Calculated properties

[DFT-r2SCAN] ZrGeO4 (I-4m2, tetragonal): heat of formation = -2.69 eV atom⁻¹
[DFT-PBE] ZrWC2 (P-6m2, hexagonal), (0001) plane strained biaxially by +1%: near-Fermi-level density of states (DOS, window half-width ≈ 0.2 eV) = 0.653 states/eV per atom, average Fermi velocity = 2.960 10⁵ m/s, E(ε) − E(0) = 4.291 meV atom⁻¹, half-trace of the in-plane stress tensor (compression negative) = 5.774 GPa
[DFT-PBEsol] TaTiAl10 (P312, trigonal): heat of formation = -0.17 eV atom⁻¹
[AM05] tetragonal PbTiO3, +1.6% [110] uniaxial strain (remark: doubtful: it relaxed to a cell whose proportions differ from the given one's by over 8%): computed direct band gap = 2.607 eV
[rev-vdW-DF2] W3MoSe4Te4 (Pmm2, orthorhombic), -1% [001] uniaxial strain: CBM effective mass = 0.58 m₀
[DFT-HSE06] GeSi5C6 (P3m1): computed direct band gap = 4.146 eV
[DFT (LDA)] MoS2, 2D form, uniaxially strained in-plane by +1.6%, normal to a shortest lattice vector, remaining dimensions unchanged: min. optical phonon freq. at Γ (imag. as negative) = 286.9 1/cm
[DFT-PBE] Sc2HfCoB4 (C2/m): largest local magnetic moment (spin contribution) = 0.000 Bohr magnetons
[DFT-PBE] MgCd2ZnTe4 (Cm, monoclinic): unit-cell edge length a = 15.20 Å, b-axis length = 4.582 Å, c = 7.962 Å, crystallographic density D_x = 5.015 g/cm^3, mean nearest-neighbour distance = 2.764 Å, angle between the a and c axes of the conventional cell = 99.93 °
[DFT-PBEsol] MgSc2SnO6 (Imm2): harmonic mean of the directional hole effective masses = 1.169 m₀
[EAM (force field)] PtNi4 (R-3m): elastic stiffness c44 = 61.17 GPa, polycrystalline Poisson's ratio ν (Hill average) = 0.333, polycrystalline longitudinal sound velocity = 4.678 km s⁻¹, speed of sound (shear waves, polycrystal) = 2.341 km s⁻¹, Θ_D (elastic) = 345.0 K
[DFT-PBEsol] Ba7CaHf8O24 (Pm-3m, cubic): CBM effective mass = 0.47 m₀
[GFN1-xTB (tight binding)] Mo4S5Se3 (Cm), -3.6% biaxial strain in the (100) plane, other dimensions held (remark: doubtful: it relaxed to a cell whose proportions differ from the given one's by over 8%): harmonic mean of the directional hole effective masses = 1.268 m₀, E(ε) − E(0) = 28.14 meV atom⁻¹, half-trace of the in-plane stress tensor (compression negative) = -7.194 GPa
[PET-MAD-S 1.6 (machine-learned potential)] Li8SiGeO8 (Amm2), -0.5% uniaxial strain along [010]: E(ε) − E(0) = 0.129 meV atom⁻¹, axial stress under uniaxial loading (tensile positive) = -0.884 GPa
[DFT-PBE] ScIn2GaN4 (Cmmm), +2.4% biaxial strain in the (001) plane, other dimensions held: E(ε) − E(0) = 14.20 meV atom⁻¹, half-trace of the in-plane stress tensor (compression negative) = 7.478 GPa
[PET-MAD-S 1.6+D3(BJ) (machine-learned potential)] zinc-blende BeSe (F-43m), -2.4% uniaxial strain along [111]: volume per atom = 16.6 Å^3/atom